NbO4W (0 1 0) surface in Cmmm, no. 65, 14.2 Å film by DFT (PBE) => surface energy 1.01 J/m²
ordered Mg0.25Cd0.5Zn0.25S (11-20) surface in P3m1, no. 156, 8.0 Å film by DFT (PBEsol) => electron affinity 3.92 eV
MoSSe in P-3m1, no. 164, sheet, 4 layers by PBE+D3(BJ) => mean distance to the nearest neighbour 2.445 Å, height between the outermost atoms 21.83 Å, mean spacing of the layers 6.175 Å
6R-S2Ta, Br_S center (site 4 of 4), 1 in 16 by r2SCAN+rVV10 => lattice constant a 3.349 Å, lattice constant c 36.58 Å, mean distance from the doped site to its 3 nearest neighbours 2.699 Å, change in volume per atom 1.991 %
NbSe7Ta2TeV, sheet by RPBE => magnetic moment 0.19 μB per atom
TiSnO4 in P21/c by DFT (PBE) => volume 10.6 Å³ per atom
BiSbTe3 in P2/m, no. 10 by SevenNet-0+D3(BJ) (machine-learned potential) => shear modulus (Hill average) 13.22 GPa, Young's modulus (Hill average) 35.98 GPa, Poisson's ratio (Hill average) 0.361
NbWS4 in Pm by PBE+D3(BJ) => volume 17.8 Å³ per atom
wolframite-type O4WZn, N_O center (2-fold site), 1 in 16 by DFT-LDA => net spin moment of the cell 1 μB, largest spin moment on one atom 0.583 μB
AsCd2Cl (11-20) surface in P3m1, no. 156, 8.9 Å film by PBEsol+D3(BJ) => ionization energy 5.10 eV
Ge2Pd12Si3Zr in P-6, no. 174 by r2SCAN+rVV10 (remark: doubtful: it includes the strain energy of another functional's geometry) => formation energy -0.63 eV per atom
SSb2SeTe in R3m, no. 160, sheet, 3 layers by PBEsol+D3 (remark: doubtful) => electron affinity 4.39 eV
ordered W0.5Mo0.5Te2 in Pmn21, no. 31, sheet, 4 layers by r2SCAN+SOC => theoretical band gap 0.00 eV
WC-type CTa by DFT-LDA => lattice constant a 3.003 Å, lattice constant c 2.843 Å
MoSe2 in P21/m, no. 11, sheet, 2 layers by rev-vdW-DF2 (remark: doubtful: the result may have an error that comes from the set-up or the analysis) => work function 5.32 eV; vs experimental value: MoSe2 (phase not stated): work function 4.3 eV (exfoliated monolayer on graphene/SiC, in ambient air, n-type, Kelvin probe microscopy)
ordered Cd0.75Zn0.25S0.75Se0.25 in Pm, no. 6, Li_Zn center, 1 in 4 by DFT-LDA (remark: doubtful: it includes the strain energy of another functional's geometry) => substitution energy 0.20 eV
Al2CuNi (1 1 0) surface in P4/mmm, no. 123, 10.2 Å film by DFT-LDA (remark: doubtful: it includes the strain energy of another functional's geometry) => surface energy 1.60 J/m²
InScN2 in Cm by r2SCAN+D3(BJ)-ATM => theoretical band gap 1.91 eV
ordered Hf1.5Ti1.5N2O3 in Amm2, no. 38, F_O center (next to 1 Hf and 2 Ti), 1 in 18 by SevenNet-0 (machine-learned potential) => substitution energy -0.23 eV
Si (1 1 0) surface in Ia-3, no. 206, 9.4 Å film, hydrogen-capped by DFT-LDA => electron affinity 4.14 eV
MnP in Pnma, no. 62, P_Mn⁰ center, 32-atom cell by DFT (PBEsol) => density of states within about 0.4 eV of the Fermi level 0.740 states/eV per atom, spin polarisation near the Fermi level -10.39 %, net spin moment of the cell 12.94 μB, largest spin moment on one atom 1.412 μB
BiSb3Te6 in Cm, no. 8, sheet, 2 layers by PBE+D3(BJ) => electron affinity 4.30 eV
O5Ta2 (0 1 0) surface in Pmmn, no. 59, 6.5 Å film by DFT (PBEsol) => electron affinity 3.77 eV; vs experimental value: O5Ta2 (phase not stated): electron affinity 3.3 eV
As2CdFeNa2 (0 0 1) surface in P-4m2, no. 115, 21.6 Å film by SevenNet-0 (machine-learned potential) => surface energy 0.15 J/m²
bcc Fe (1 1 1) surface in Im-3m, no. 229, 4.8 Å film by optB88-vdW => density of states within about 0.2 eV of the Fermi level 1.428 states/eV per atom, spin polarisation near the Fermi level -10.31 %, largest spin moment on one atom 2.889 μB
CrMnTe2 (11-20) surface in P-3m1, no. 164, 4.1 Å film by PET-OMat-S (machine-learned potential) => surface energy 0.24 J/m²
ordered W0.5Mo0.5SeTe in P3m1, no. 156, Cl_Se center (next to 3 Mo), 1 in 8 by PET-OMat-S (machine-learned potential) (remark: doubtful: it includes the strain energy of another functional's geometry) => substitution energy 0.21 eV
O2RbSc (11-20) surface in P63/mmc, no. 194, 4.9 Å film by DFT (PBE) => ionization energy 3.00 eV
HfNbSi8Ti2 in Pm, no. 6, Vac_Ti⁰ center (site 1 of 2), 24-atom cell, from the pure elements by r2SCAN meta-GGA => formation energy 2.54 eV
WMoAl10 in P312, neutral Al vacancy (site 5 of 5), 36-atom cell, from the pure elements by DFT (PBEsol) (remark: doubtful: it includes the strain energy of another functional's geometry) => formation energy 2.10 eV
Ca2H4Ni in Cmmm, no. 65, Pb_Ca center, 1 in 8 by RPBE => density of states within about 0.4 eV of the Fermi level 0.291 states/eV per atom
ordered W0.5Mo0.5S0.75Se1.25 in P3m1, no. 156, Cr_W center (site 2 of 2), 12.5% Cr by DFT (PBEsol) (remark: doubtful) => theoretical widest gap near the Fermi level 0.603 eV, theoretical gap between filled and empty levels 0.603 eV